{"compound": "CrGeAl₂", "space_group": "I4/mmm", "method": "r2SCAN", "density of states within about 0.4 eV of the Fermi level [states/eV per atom]": 0.388, "largest spin moment on one atom [μB]": 2.868}